Calculated properties

monoclinic ZrO₂ (space group No. 14), Nb_{Zr}–Ga_{Zr} pair, charge +1, spin 1/2, about C1 symmetry, nucleus: O with 3 Zr at 2.04 to 2.18 Å, 2.94 Å from the atom with the most spin / hybrid DFT (HSE06) (remark: a lower, rearranged state exists) / local p-channel spin population (PAW-sphere projection): 0.021 electrons